Calculated properties

Calculations on CuPt-ordered Ga2AsP with a model fitted to full electron-phonon transport (PBEsol, on bands fitted to HSE06's) (remark: not converged) yield a highest direction-averaged electron power factor (PF), modelled by a fit to full matrix elements of 16 μW/(cm K²).

With a model fitted to full electron-phonon transport (PBEsol, on bands fitted to HSE06's), we obtain for MgBeSe2 (I-42d, tetragonal) a highest direction-averaged electron power factor (PF), modelled by a fit to full matrix elements of 5.2 μW/(cm K²).

With a model fitted to full electron-phonon transport (PBEsol, on bands fitted to HSE06's), we obtain for Zn4OS3 (P-43m, cubic) a highest direction-averaged electron power factor (PF), modelled by a fit to full matrix elements of 4.4 μW/(cm K²).

Calculations on MgGa2SnN4 (Pmn2_1, orthorhombic) (carriers: electrons) with a model fitted to full electron-phonon transport (PBEsol, on bands fitted to HSE06's) yield a highest direction-averaged electron power factor (PF), modelled by a fit to full matrix elements of 14 μW/(cm K²).

With a model fitted to full electron-phonon transport (PBEsol, on bands fitted to HSE06's, with spin-orbit coupling), we obtain for Bi2OS2 (P4/nmm, tetragonal) a highest direction-averaged electron power factor (PF), modelled by a fit to full matrix elements of 21 μW/(cm K²).

Calculations on BeAl2SiN4 (I-42m, tetragonal) with a model fitted to full electron-phonon transport (PBEsol, on bands fitted to HSE06's) yield a highest direction-averaged electron power factor (PF), modelled by a fit to full matrix elements of 22 μW/(cm K²).

With a model fitted to full electron-phonon transport (PBEsol, on bands fitted to HSE06's), we obtain for ZnGa2GeN4 (I-42m, tetragonal) a highest direction-averaged electron power factor (PF), modelled by a fit to full matrix elements of 16 μW/(cm K²).

Calculations on In2AlP3 (I-4m2, tetragonal) with a model fitted to full electron-phonon transport (PBEsol, on bands fitted to HSE06's) yield a highest direction-averaged electron power factor (PF), modelled by a fit to full matrix elements of 12 μW/(cm K²).

With a model fitted to full electron-phonon transport (PBEsol, on bands fitted to HSE06's), we obtain for chalcopyrite AgAlS2 (I-42d) a highest direction-averaged electron power factor (PF), modelled by a fit to full matrix elements of 5.0 μW/(cm K²).

Calculations on tetragonal BaO2 (I4/mmm) with a model fitted to full electron-phonon transport (PBEsol, on bands fitted to HSE06's) yield a highest direction-averaged electron power factor (PF), modelled by a fit to full matrix elements of 1.6 μW/(cm K²).

Calculations on AgZn2InS4 (I-42m, tetragonal) with a model fitted to full electron-phonon transport (PBEsol, on bands fitted to HSE06's) yield a highest direction-averaged electron power factor (PF), modelled by a fit to full matrix elements of 4.8 μW/(cm K²).

With a model fitted to full electron-phonon transport (PBEsol, on bands fitted to HSE06's), we obtain for chalcopyrite-type LiPN2 a highest direction-averaged electron power factor (PF), modelled by a fit to full matrix elements of 9.4 μW/(cm K²).

With a model fitted to full electron-phonon transport (PBEsol, on bands fitted to HSE06's, with spin-orbit coupling), we obtain for Bi2OSe2 (P4/nmm, tetragonal) a highest direction-averaged electron power factor (PF), modelled by a fit to full matrix elements of 27 μW/(cm K²).

Calculations on Nb3SBr4Cl3 (P3m1, trigonal) (carriers: electrons) with a model fitted to full electron-phonon transport (PBEsol, on bands fitted to HSE06's, with spin-orbit coupling) yield a highest direction-averaged electron power factor (PF), modelled by a fit to full matrix elements of 3.3 μW/(cm K²).

Calculations on chalcopyrite ZnSiAs2 (I-42d) with a model fitted to full electron-phonon transport (PBEsol, on bands fitted to HSE06's, with spin-orbit coupling) yield a highest direction-averaged electron power factor (PF), modelled by a fit to full matrix elements of 32 μW/(cm K²).

Calculations on chalcopyrite cadmium silicon diphosphide with a model fitted to full electron-phonon transport (PBEsol, on bands fitted to HSE06's, with spin-orbit coupling) yield a highest direction-averaged electron power factor (PF), modelled by a fit to full matrix elements of 14 μW/(cm K²).

With a model fitted to full electron-phonon transport (PBEsol, on bands fitted to HSE06's, with spin-orbit coupling), we obtain for Li2HgSiTe4 (I-42m) a highest direction-averaged electron power factor (PF), modelled by a fit to full matrix elements of 10 μW/(cm K²).

With a model fitted to full electron-phonon transport (PBEsol, on bands fitted to HSE06's), we obtain for InAl3N4 (Cm, monoclinic) a highest direction-averaged electron power factor (PF), modelled by a fit to full matrix elements of 14 μW/(cm K²).

Calculations on RaHo2PdO5 (P4/mbm, tetragonal) with a model fitted to full electron-phonon transport (PBEsol, on bands fitted to HSE06's) yield a highest direction-averaged electron power factor (PF), modelled by a fit to full matrix elements of 2.3 μW/(cm K²).

With a model fitted to full electron-phonon transport (PBEsol, on bands fitted to HSE06's), we obtain for BeSiP2 (I-42d, tetragonal) a highest direction-averaged electron power factor (PF), modelled by a fit to full matrix elements of 58 μW/(cm K²).

Calculations on Nd2O2(O2) (C2/m, monoclinic) with a model fitted to full electron-phonon transport (PBEsol, on bands fitted to HSE06's) yield a highest direction-averaged electron power factor (PF), modelled by a fit to full matrix elements of 4.6 μW/(cm K²).

With a model fitted to full electron-phonon transport (PBEsol, on bands fitted to HSE06's), we obtain for Rb5ErO4 (Pmmn, orthorhombic) a highest direction-averaged electron power factor (PF), modelled by a fit to full matrix elements of 1.4 μW/(cm K²).

Calculations on layered alpha-lithium metaaluminate with a model fitted to full electron-phonon transport (PBEsol, on bands fitted to HSE06's) yield a highest direction-averaged electron power factor (PF), modelled by a fit to full matrix elements of 6.5 μW/(cm K²).